PBEsol gives ScAuCu in P4/mmm a DOS near E_F (about ±0.4 eV) of 0.355 states/eV per atom and a highest phonon frequency at q = 0 for the cell used in the calculation of 268.2 1/cm.
PBEsol predicts that Ga4AlAs2Bi3 in Imm2, orthorhombic has a theoretical bandgap energy of 0.00 eV.
PBEsol predicts that Li3SbTe4 in I-42m, tetragonal (remark: doubtful) has an average high-frequency dielectric constant of 8.777 and a directionally averaged long-wavelength refractive index of 2.963.
HSE06 gives Al3P2As in P3m1, trigonal (+1.5% isotropic strain within the (0001) plane) a theoretical bandgap energy of 2.15 eV.